{"formula": "trigonal RbNiCrCl₆", "sg": "No. 149", "xc": "r²SCAN+U+rVV10 shifted to the HSE06 gap", "refractive index at 589 nm (E ⊥ c)": 1.82, "refractive index n_c at 589 nm": 1.78}
{"formula": "triclinic Fe₁₀O₁₁F₉", "sg": "No. 1", "xc": "r²SCAN+U shifted to the HSE06 gap", "index of refraction at 589 nm along a principal axis tilted 36° from b": 1.89, "n(589 nm) at 39° from the a axis": 2.15, "589 nm refractive index for polarization 16° off the c-axis": 2.19}
{"formula": "orthorhombic KY(SeO₃)₂", "sg": "No. 62", "xc": "r²SCAN shifted to the HSE06 gap", "a-axis refractive index at 589 nm": 1.71, "index of refraction along b at a wavelength of 589 nm": 1.83, "refractive index n_c at 589 nm": 1.79}
{"formula": "orthorhombic K₂CuNbSe₄", "sg": "No. 70", "xc": "r²SCAN+rVV10 shifted to the HSE06 gap", "a-axis refractive index at 589 nm": 2.79, "index of refraction along b at a wavelength of 589 nm": 2.58, "refractive index n_c at 589 nm": 2.46}
{"formula": "hexagonal ZrSe₂", "sg": "No. 187", "xc": "r²SCAN+rVV10 shifted to the HSE06 gap", "refractive index at 589 nm (E ⊥ c)": 4.33, "refractive index n_c at 589 nm": 3.03}
{"formula": "PuTa3O10", "sg": "Fddd", "xc": "r²SCAN shifted to the HSE06 gap", "a-axis refractive index at 589 nm": 1.99, "index of refraction along b at a wavelength of 589 nm": 2.00, "refractive index n_c at 589 nm": 2.13}
{"formula": "triclinic C₁₄H₁₅FN₄O₄", "sg": "No. 2", "xc": "r²SCAN+rVV10 shifted to the HSE06 gap", "index of refraction at 589 nm along a principal axis tilted 48° from b": 1.52, "n(589 nm) at 40° from the a axis": 1.82, "index of refraction at 589 nm along a principal axis tilted 43° from b": 1.92}
{"formula": "KHgI3·H2O", "sg": "Pna21", "xc": "r²SCAN+rVV10 shifted to the HSE06 gap", "a-axis refractive index at 589 nm": 2.10, "index of refraction along b at a wavelength of 589 nm": 2.24, "refractive index n_c at 589 nm": 2.17}
{"formula": "marcasite-type OsP₂", "xc": "r²SCAN shifted to the HSE06 gap", "a-axis refractive index at 589 nm": 4.47, "index of refraction along b at a wavelength of 589 nm": 4.41, "refractive index n_c at 589 nm": 4.01}
{"formula": "triclinic CsRb₂WCl₈", "sg": "No. 2", "xc": "r²SCAN+U+rVV10 shifted to the HSE06 gap", "589 nm refractive index for polarization 49° off the c-axis": 1.92, "589 nm refractive index for polarization 52° off the c-axis": 2.00, "n(589 nm) at 41° from the a axis": 2.04}
{"formula": "monoclinic PSe", "sg": "No. 12", "xc": "r²SCAN+rVV10 shifted to the HSE06 gap", "589 nm refractive index for polarization 24° off the c-axis": 2.62, "n(589 nm) at 34° from the a axis": 3.21, "index of refraction along b at a wavelength of 589 nm": 3.49}
{"formula": "monoclinic PbTiO₃", "sg": "No. 12", "xc": "r²SCAN+rVV10 shifted to the HSE06 gap", "refractive index (589 nm, nearly ⊥ ab plane)": 2.27, "index of refraction along b at a wavelength of 589 nm": 2.32, "n(589 nm) at 8° from the a axis": 2.42, "measured": "PbTiO3 (P4mm): refractive index 2.6676 (at 632.8 nm, in the basal plane, 298 K)"}
{"formula": "triclinic C₁₃H₈Cl₂N₆O₂", "sg": "No. 2", "xc": "r²SCAN+rVV10 shifted to the HSE06 gap", "index of refraction at 589 nm along a principal axis tilted 23° from b": 1.60, "589 nm refractive index for polarization 7° off the c-axis": 2.16, "n(589 nm) at 27° from the a axis": 2.20}
{"formula": "orthorhombic BiInSn₂Te₅", "sg": "No. 36", "xc": "r²SCAN shifted to the HSE06 gap + spin-orbit coupling", "a-axis refractive index at 589 nm": 4.37, "index of refraction along b at a wavelength of 589 nm": 4.53, "refractive index n_c at 589 nm": 4.19}
{"formula": "orthorhombic Ca₃SnSe₄", "sg": "No. 65", "xc": "r²SCAN+rVV10 shifted to the HSE06 gap", "a-axis refractive index at 589 nm": 2.90, "index of refraction along b at a wavelength of 589 nm": 2.85, "refractive index n_c at 589 nm": 2.90}
{"formula": "monoclinic Tl₂UO₂F₄", "sg": "No. 12", "xc": "r²SCAN+rVV10 shifted to the HSE06 gap", "589 nm refractive index for polarization 32° off the c-axis": 1.83, "index of refraction along b at a wavelength of 589 nm": 1.85, "n(589 nm) at 35° from the a axis": 2.00}